NiAg (R-3m, #166)
functional: EAM (force field)
lowest optical phonon at the zone centre (negative if imaginary): 94.15 cm⁻¹

alpha-quartz SiO2 (P3_221, #154)
functional: rigid-ion Morse (force field)
bulk modulus: 38 GPa
expt.: bulk modulus = 38 GPa (quartz, 300 K)

Cs3Cl2Br (Immm, #71), -3.6% strain along [100], no Poisson relaxation
functional: DFT-PBE
remark: doubtful
hole mass (harmonic mean over directions): 1.942 m_e

WO3 (Pm-3m)
functional: DFT-HSE06
calculated band gap: 1.64 eV
expt.: WO3 (P21/c): band gap = 2.7 eV (n-type)